First-principles data

Within r2SCAN+rVV10, ZrP2O5F4 (P21/m, no. 11) is found to have a volume per atom of 13.3 Å^3/atom.

MoMnSb2 (P3m1, no. 156) was studied in r2SCAN+rVV10, where its density equals 7.25 g/cm^3, its formation energy with respect to competing phases equals 59 meV per atom, its atomisation energy per atom equals 3.83 eV per atom and its Fermi-level density of states equals 0.38 per eV per atom.